DFT results

strontium aluminum tantalate [No. 123]; r2SCAN meta-GGA; mean electron mass: 0.44 electron masses
B2 F8 In1 Na1 [No. 147]; r2SCAN meta-GGA; hole mass (in the ab plane): 3.8 m_e
Br6 Ge1 In2 Sn1 [No. 99]; r2SCAN+rVV10; field gradient Vzz (Ge): -6.62 ×10²¹ V/m²; field gradient's asymmetry (Ge): 0.00; quadrupole coupling size (Ge): 31.4 MHz; highest NQR line (Ge): 5.23 MHz
TiCuZn2 [P4/mmm]; r2SCAN meta-GGA; elastic constant (C11): 182 GPa; elastic constant (C12): 79.4 GPa; elastic constant (C13): 107 GPa; elastic constant (C33): 161 GPa; elastic constant (C44): 106 GPa; elastic constant (C66): 64.5 GPa
Hf4 Ni3 Pd1 [No. 25]; r2SCAN meta-GGA; energy of formation: -0.53 eV per atom
Fe2CrGe [F-43m]; r2SCAN meta-GGA; volume: 12.5 Å³ per atom
gold(I) iodide [No. 138]; r2SCAN+rVV10; elastic constant (C11): 30.3 GPa; elastic constant (C12): 10.9 GPa; elastic constant (C13): 13.0 GPa; elastic constant (C33): 27.0 GPa; elastic constant (C44): 8.9 GPa; elastic constant (C66): 5.5 GPa
Ag8 Ca1 [No. 139]; r2SCAN meta-GGA; mean Bader basin volume (Ca): 12.6 Å³; mean Bader basin volume (Ag): 19.3 Å³
Ag4 Ge3 In1 Sr2 [No. 115]; r2SCAN meta-GGA; permittivity at 633 nm (ε1): -9.2; permittivity at 633 nm (ε2): 8.5
Ba4Mg3Ag [P4/mmm]; r2SCAN meta-GGA; mean Bader charge (Ba): 0.96 e; mean Bader charge (Mg): -0.87 e; mean Bader charge (Ag): -1.24 e
Ba2Sn2Ge [C2/m]; r2SCAN meta-GGA; mean Bader basin volume (Ba): 31.1 Å³; mean Bader basin volume (Sn): 39.9 Å³; mean Bader basin volume (Ge): 29.5 Å³
Ba2 N4 Na1 Re1 [No. 11]; r2SCAN meta-GGA; energy of formation: -0.93 eV per atom